First-principles data

| crystal | space group | system | functional | remark | result |
|---|---|---|---|---|---|
| Ca4PSe2Cl | I4/mmm, no. 139 | - | DFT-PBEsol | - | theoretical band gap 1.41 eV |
| IrTi2 | I4/mcm, no. 140 | with the lattice vectors of Zr2Ir | LDA (VWN) | - | density of states within about 0.2 eV of the Fermi level 1.359 states/eV per atom |
| MnPt3Fe4 | Pmmm, no. 47 | - | HISS | - | density of states within about 0.2 eV of the Fermi level 0.332 states/eV per atom; spin polarisation near the Fermi level -49.79 %; largest spin moment on one atom 4.254 μB |
| Fe2RhOsLa4Si8 | Cm, no. 8 | (001) biaxial strain, ε = +1.5% | optPBE-vdW | - | theoretical band gap 0.00 eV |
| InNbO4 (indium niobate) | C2/c, no. 15 | with the lattice vectors of BiNbO4 | DFT-HSE06 | - | theoretical smallest direct gap 3.874 eV; median energy of the optical transitions 8.026 eV |
| HfAu5 | Cmmm | - | DFT-PBEsol | - | density of states within about 0.2 eV of the Fermi level 0.453 states/eV per atom; shear modulus (Hill average) 34.22 GPa; Young's modulus (Hill average) 96.12 GPa; Poisson's ratio (Hill average) 0.404; longitudinal speed of sound in a polycrystal 3.410 km/s; transverse speed of sound in a polycrystal 1.366 km/s |
| Ta2Cr | I4/mmm | +0.5% uniaxial strain along [110] | DFT-HSE06 | - | density of states within about 0.2 eV of the Fermi level 0.827 states/eV per atom; mean Fermi velocity 4.268 10⁵ m/s; energy relative to the unstrained cell 0.163 meV/atom; uniaxial stress, positive in tension 0.541 GPa |
| Ga5In2PSb6 | R3m, no. 160 | external pressure of 0.5 GPa | DFT-HSE06 | - | theoretical band gap 0.00 eV |
| InV2O6 | C2/m, no. 12 | - | TM | - | density of states within about 0.2 eV of the Fermi level 0.269 states/eV per atom; spin polarisation near the Fermi level 99.91 %; largest spin moment on one atom 0.513 μB |
| Al2Pt2Co | Imm2, no. 44 | with the lattice vectors of CoAg2Al2 | DFT-PBEsol | - | density of states within about 0.2 eV of the Fermi level 0.909 states/eV per atom; spin polarisation near the Fermi level -42.53 %; largest spin moment on one atom 0.755 μB |
| GdCaSeS | P4mm, no. 99 | - | DFT-PBEsol | not the ground state | magnetic moment 1.71 μB per atom |
| TiTa2Mo | Pm-3m | - | DFT-r2SCAN | - | formation energy -0.04 eV per atom |